Formula & Space group & Case & Functional & Remark & Computed band gap [eV] \\
\hline
Ru1 Si2 Ti2 & - & slab cut parallel to the (100) plane, thickness ≈ 9 Å, indices referred to the ordered cell, Hf substituted for the outermost Ti & HISS & - & 0.00 \\
cubic Au1 Ca1 La1 Zn1 & F$\bar{4}$3m & (110) surface plane, 5.2 Å thick layer & HISS+SOC & - & 0.00 \\
tetragonal Cl1 Fe1 O4 W1 & P4/nmm & 2D slab, layer number N = 1 & HISS & not the ground state & 4.11 \\
Y3Pd2Zn & P-3m1 & (10-10) surface, 8.5 Å film & HISS & - & 0.00 \\